| crystal | symmetry | method | V_zz(Ba) [×10²¹ V/m²] | quadrupole asymmetry parameter for barium | Ba quadrupolar coupling constant C_Q (absolute value) [MHz] | highest Ba NQR frequency [MHz] | V_zz(P) [×10²¹ V/m²] | quadrupole asymmetry parameter for phosphorus |
|---|---|---|---|---|---|---|---|---|
| Rh2BaP2 | I4/mmm, #139 | DFT (r2SCAN) | -8.66 | 0.00 | 49.4 | 24.7 | -2.61 | 0.00 |